Simulation summary

RhSbP (P21/c) was studied in r²SCAN, where its bulk modulus divided by modulus of rigidity equals 1.56, its P-wave velocity VP equals 5.89 km s⁻¹, its S-wave velocity VS equals 3.46 km s⁻¹, its Debye sound velocity vD equals 3.84 km s⁻¹, its Debye temperature θD equals 432 K and its κL,min equals 1.0 W/mK. Within r²SCAN, Ti2Au (I4/mmm) (remark: metallic, and in good metals electrons carry most of the heat) is found to have a bulk modulus divided by modulus of rigidity of 2.48, a P-wave velocity VP of 4.87 km s⁻¹, a S-wave velocity VS of 2.49 km s⁻¹, a Debye sound velocity vD of 2.79 km s⁻¹, a Debye temperature θD of 324 K and a κL,min of 0.83 W/mK. Within r²SCAN, ScZr3Zn4 (P4/mmm) (remark: metallic, and in good metals electrons carry most of the heat) is found to have a bulk modulus divided by modulus of rigidity of 2.22, a P-wave velocity VP of 5.06 km s⁻¹, a S-wave velocity VS of 2.69 km s⁻¹, a Debye sound velocity vD of 3.00 km s⁻¹, a Debye temperature θD of 339 K and a κL,min of 0.83 W/mK. Within r2SCAN+rVV10, SrAu2GeS4 (I222) is found to have a bulk modulus divided by modulus of rigidity of 3.36, a P-wave velocity VP of 2.88 km s⁻¹, a S-wave velocity VS of 1.33 km s⁻¹, a Debye sound velocity vD of 1.50 km s⁻¹, a Debye temperature θD of 156 K and a κL,min of 0.37 W/mK. Ni(BF4)F (C2/c) was studied in r2SCAN+U, where its bulk modulus divided by modulus of rigidity equals 1.66, its P-wave velocity VP equals 4.52 km s⁻¹, its S-wave velocity VS equals 2.61 km s⁻¹, its Debye sound velocity vD equals 2.90 km s⁻¹, its Debye temperature θD equals 382 K and its κL,min equals 1.1 W/mK. Within r²SCAN, NdAsS (Pnma) (remark: metallic, and in good metals electrons carry most of the heat) is found to have a bulk modulus divided by modulus of rigidity of 1.54, a P-wave velocity VP of 5.02 km s⁻¹, a S-wave velocity VS of 2.96 km s⁻¹, a Debye sound velocity vD of 3.28 km s⁻¹, a Debye temperature θD of 345 K and a κL,min of 0.76 W/mK. Within r2SCAN+rVV10, Pb3SI3Br (P21/m) is found to have a bulk modulus divided by modulus of rigidity of 2.23, a P-wave velocity VP of 2.34 km s⁻¹, a S-wave velocity VS of 1.24 km s⁻¹, a Debye sound velocity vD of 1.39 km s⁻¹, a Debye temperature θD of 127 K and a κL,min of 0.25 W/mK. Within r²SCAN, Ta2CrFe (P4/mmm) (remark: metallic, and in good metals electrons carry most of the heat) is found to have a bulk modulus divided by modulus of rigidity of 2.42, a P-wave velocity VP of 5.09 km s⁻¹, a S-wave velocity VS of 2.63 km s⁻¹, a Debye sound velocity vD of 2.94 km s⁻¹, a Debye temperature θD of 361 K and a κL,min of 0.98 W/mK. Within r2SCAN+U, BaMn6O12 (C2/m) is found to have a bulk modulus divided by modulus of rigidity of 2.98, a P-wave velocity VP of 6.30 km s⁻¹, a S-wave velocity VS of 3.04 km s⁻¹, a Debye sound velocity vD of 3.41 km s⁻¹, a Debye temperature θD of 455 K and a κL,min of 1.4 W/mK. Ta2Cr3Cu (P63/mmc) was studied in r²SCAN (remark: metallic, and in good metals electrons carry most of the heat), where its bulk modulus divided by modulus of rigidity equals 2.35, its P-wave velocity VP equals 5.06 km s⁻¹, its S-wave velocity VS equals 2.63 km s⁻¹, its Debye sound velocity vD equals 2.95 km s⁻¹, its Debye temperature θD equals 368 K and its κL,min equals 1.0 W/mK. strontium zinc oxysulfide (SrZnOS) (P63mc) was studied in r²SCAN, where its bulk modulus divided by modulus of rigidity equals 2.09, its P-wave velocity VP equals 5.14 km s⁻¹, its S-wave velocity VS equals 2.78 km s⁻¹, its Debye sound velocity vD equals 3.10 km s⁻¹, its Debye temperature θD equals 345 K and its κL,min equals 0.83 W/mK. Within r2SCAN+rVV10, SrMgBi2 (I4/mmm) (remark: metallic, and in good metals electrons carry most of the heat) is found to have a bulk modulus divided by modulus of rigidity of 1.38, a P-wave velocity VP of 3.19 km s⁻¹, a S-wave velocity VS of 1.94 km s⁻¹, a Debye sound velocity vD of 2.14 km s⁻¹, a Debye temperature θD of 202 K and a κL,min of 0.39 W/mK.